{"compound": "EuZnSbF", "space_group": "P4/nmm", "method": "DFT-PBEsol", "remark": "without LO-TO splitting", "highest optical phonon frequency at Γ [1/cm]": 245}
{"compound": "Mn4ZnGaC2", "space_group": "P-6m2", "method": "DFT (r2SCAN)", "remark": "doubtful; without LO-TO splitting", "highest optical phonon frequency at Γ [1/cm]": 617}
{"compound": "Mg3YCu3", "space_group": "P6_3/m", "method": "PET-MAD-S 1.6 (machine-learned potential)", "remark": "without LO-TO splitting", "highest optical phonon frequency at Γ [1/cm]": 285}
{"compound": "Ta6Al7", "space_group": "R-3m", "method": "PET-OMat-S (machine-learned potential)", "remark": "without LO-TO splitting", "highest optical phonon frequency at Γ [1/cm]": 509}
{"compound": "FeNb2S6", "space_group": "C2/m", "method": "rVV10", "remark": "without LO-TO splitting", "highest optical phonon frequency at Γ [1/cm]": 392}
{"compound": "In4AlAsSb4", "space_group": "Imm2", "method": "SevenNet-0+D3(BJ) (machine-learned potential)", "remark": "without LO-TO splitting", "highest optical phonon frequency at Γ [1/cm]": 295}
{"compound": "BaMg5Ga2", "space_group": "Immm", "method": "PET-MAD-S 1.6 (machine-learned potential)", "remark": "without LO-TO splitting", "highest optical phonon frequency at Γ [1/cm]": 280}
{"compound": "MgPb3S4", "space_group": "R-3m", "method": "PET-OMAD-S (machine-learned potential)", "remark": "without LO-TO splitting", "highest optical phonon frequency at Γ [1/cm]": 278}
{"compound": "CaLaCuTe3", "space_group": "P2_1/m", "method": "DFT-PBEsol", "remark": "without LO-TO splitting", "highest optical phonon frequency at Γ [1/cm]": 169}
{"compound": "SrYGa4", "space_group": "I-4m2", "method": "MACE-MPA-0 (machine-learned potential)", "remark": "without LO-TO splitting", "highest optical phonon frequency at Γ [1/cm]": 227}
{"compound": "half-Heusler TiRhSb", "space_group": "F-43m", "method": "PET-MAD-S 1.6 (machine-learned potential)", "remark": "without LO-TO splitting", "highest optical phonon frequency at Γ [1/cm]": 231}
{"compound": "Rb2CdSnCl6", "space_group": "R-3", "method": "DFT-PBEsol", "remark": "without LO-TO splitting", "highest optical phonon frequency at Γ [1/cm]": 261}
{"compound": "BaAgAsTe3", "space_group": "P2_1/m", "method": "DFT-PBEsol", "remark": "without LO-TO splitting", "highest optical phonon frequency at Γ [1/cm]": 173}
{"compound": "Ta2NbAl2", "space_group": "P4/mbm", "method": "DFT-PBEsol", "remark": "without LO-TO splitting", "highest optical phonon frequency at Γ [1/cm]": 483}
{"compound": "Ga5P4As", "space_group": "I-4m2", "method": "MACE-MPA-0 (machine-learned potential)", "remark": "without LO-TO splitting", "highest optical phonon frequency at Γ [1/cm]": 360}
{"compound": "Sc2HfNiCu2Al3", "space_group": "Amm2", "method": "DFT-PBEsol", "remark": "without LO-TO splitting", "highest optical phonon frequency at Γ [1/cm]": 321}
{"compound": "KScTi2O6", "space_group": "C2/c", "method": "DFT-PBEsol", "remark": "without LO-TO splitting", "highest optical phonon frequency at Γ [1/cm]": 881}
{"compound": "Zr3RuFe2", "space_group": "P4/mmm", "method": "PET-OMat-S (machine-learned potential)", "remark": "without LO-TO splitting", "highest optical phonon frequency at Γ [1/cm]": 253}
{"compound": "Y6Rh5Ga", "space_group": "Immm", "method": "DFT-PBEsol", "remark": "without LO-TO splitting", "highest optical phonon frequency at Γ [1/cm]": 210}
{"compound": "Sb6SSe3Te5", "space_group": "Cm", "method": "SevenNet-0+D3(BJ) (machine-learned potential)", "remark": "without LO-TO splitting", "highest optical phonon frequency at Γ [1/cm]": 181}
{"compound": "W2Pt4Ni3", "space_group": "C2/m", "method": "PET-OMat-S (machine-learned potential)", "remark": "without LO-TO splitting", "highest optical phonon frequency at Γ [1/cm]": 222}
{"compound": "Pt3SeTe5", "space_group": "P31m", "method": "DFT-PBEsol", "remark": "without LO-TO splitting", "highest optical phonon frequency at Γ [1/cm]": 178}
{"compound": "Pb2Cd2S3Te", "space_group": "Cm", "method": "PET-MAD-S 1.6 (machine-learned potential)", "remark": "without LO-TO splitting", "highest optical phonon frequency at Γ [1/cm]": 234}
{"compound": "Co2NiCu2", "space_group": "R-3m", "method": "EAM (force field)", "remark": "without LO-TO splitting", "highest optical phonon frequency at Γ [1/cm]": 300}